Compound & Symmetry & Theory & K/G & Longitudinal wave velocity [km/s] & Shear wave velocity [km/s] & v$_{m}$ [km/s] & T$_{Debye}$ [K] & Lower limit of lattice thermal conductivity [W/mK] \\
\hline
Cr1 Se1 Te3 V2 & Cm & r2SCAN & 1.68 & 4.19 & 2.41 & 2.68 & 279 & 0.61 \\